DFT results

According to r2SCAN on r2SCAN+rVV10 geometries, a free-standing Hf₀.₅Zr₀.₅O₂ slab (parent phase: polar orthorhombic Pca21, orientation: (111), cation layers: 5) (c-axis polarization, alternating hafnium and zirconium planes, H₂O uptake of 1 per 45 Å² per side) (remark: not checked against measurements; includes the effect of the field from its faces' net charge) has a slab energy in excess of the bulk crystal and free H₂O at 0 K, divided by the total area of both surfaces of 0.854 J/m^2 and an E − E_ref (ref.: bulk monoclinic P21/c with isolated H₂O at 0 K) of 296.6 meV per cation.
According to one-shot HSE06 on r2SCAN+rVV10 orbitals and geometries, a free-standing (101) film of 8 cation layers cut from tetragonal (P42/nmc) HfO2 (indexed on a 3.6 × 3.6 × 5.2 Å cell, in-plane lattice relaxed, with areas as cut, bare) (remark: not checked against measurements; the film left that phase as it relaxed, and what it became depends on the search) has a surface excess energy per unit area relative to the parent crystal, averaged over both sides of 0.565 J/m^2 and an E − E(bulk monoclinic P21/c) of 254.0 meV per cation.
At the r2SCAN+rVV10 level, a free-standing ZrO₂ slab (parent phase: polar orthorhombic Pca21, orientation: (111), cation layers: 5) (polar c axis, 4 O adsorbed as peroxide per 46 Å² cell on each surface) (remark: not checked against measurements; includes the effect of the field from its faces' net charge) shows a slab energy in excess of the bulk crystal and free O₂ at 0 K, divided by the total area of both surfaces of 2.178 J/m^2, an E − E_ref (ref.: bulk monoclinic P21/c with isolated O₂ at 0 K) of 656.8 meV per cation and a ΔE per O added as peroxide (from bare film + O₂, ΔE < 0 favourable) of 0.421 eV.